{"compound": "Ag", "space_group": "Im-3m, #229", "expt.": "Ag (Fm-3m): density = 10.5 g/cm³ (pure)", "method": "DFT (PBE)", "density [g/cm³]": 9.944, "mean distance to the nearest neighbour [Å]": 2.860, "lattice constant a [Å]": 3.303, "mean distance from the Ag site to its 8 nearest neighbours [Å]": 2.860}
{"compound": "ordered Ni3Ga0.5Al0.5", "space_group": "P4/mmm, #123", "system": "at 1.5 gigapascals", "method": "r2SCAN meta-GGA", "magnetic moment [μB/atom]": 0.22}
{"compound": "InP", "system": "biaxial ε∥ = -1.5%, (001) plane", "method": "SevenNet-0 (machine-learned potential)", "lowest optical phonon at the zone centre (negative if imaginary) [cm⁻¹]": 274.8}
{"compound": "ScAlO3", "space_group": "R3c, #161", "system": "uniaxially strained by -1% along [1-100]", "method": "r2SCAN meta-GGA", "remark": "doubtful", "electron effective mass [m_e]": 2.68}
{"compound": "Na2MgSi2O6", "space_group": "R-3, #148", "method": "PBE+D4", "remark": "doubtful", "hole mass (harmonic mean over directions) [m_e]": 8.236}
{"compound": "WTiO4", "space_group": "Pmmm, #47", "system": "under biaxial strain of +3% in the (100) plane, other dimensions fixed", "method": "r2SCAN meta-GGA", "mean distance to the nearest neighbour [Å]": 2.003, "shortest distance from W to its first shell of neighbours [Å]": 1.992, "longest distance from W to its first shell of neighbours [Å]": 2.070}
{"compound": "HfVB2", "space_group": "Pmc21, #26", "method": "DFT (PBEsol)", "volume [Å³/atom]": 10.8}
{"compound": "Ag2TaAsO6", "space_group": "R-3", "method": "DFT (PBE)", "volume [Å³/atom]": 11.3}
{"compound": "W3GaN", "space_group": "Pm-3m, #221", "system": "uniaxially strained by -2.4% along [001]", "method": "PET-OMat-S (machine-learned potential)", "energy relative to the unstrained cell [meV/atom]": 13.26, "uniaxial stress, positive in tension [GPa]": -12.71}
{"compound": "ordered W0.25Mo0.75", "space_group": "P2/m, #10", "system": "biaxial ε∥ = -3%, (001) plane", "method": "PET-MAD-S 1.6 (machine-learned potential)", "volume [Å³/atom]": 15.3}
{"compound": "LaIr3Ge2", "space_group": "P6/mmm, #191", "system": "+3% strain along the [1-100] axis, no transverse cell relaxation", "method": "DFT (PBEsol)", "density of states within about 0.2 eV of the Fermi level [states/eV per atom]": 0.328, "energy relative to the unstrained cell [meV/atom]": 15.11, "uniaxial stress, positive in tension [GPa]": 8.896}
{"compound": "NaSc2FeO6", "space_group": "R-3, #148", "system": "constrained to the NaLa2FeO6 lattice", "method": "DFT (PBEsol)", "calculated band gap [eV]": 0.68}
{"compound": "La2ScAlO6", "space_group": "P-6m2, #187", "method": "SevenNet-0 (machine-learned potential)", "remark": "without LO-TO splitting", "highest zone-center phonon [cm-1]": 845}
{"compound": "MgPb3", "space_group": "Pm-3m, #221", "method": "MACE-MPA-0 (machine-learned potential)", "formation energy [eV/atom]": 0.00}
{"compound": "Sb6C5O5", "space_group": "Cm, #8", "method": "DFT (PBEsol)", "remark": "doubtful: the gap is so narrow that the bands may be inverted", "hole mass (harmonic mean over directions) [m_e]": 0.532}
{"compound": "2H-AgCoO2", "space_group": "P63/mmc", "method": "r2SCAN meta-GGA", "volume [Å³/atom]": 10.9}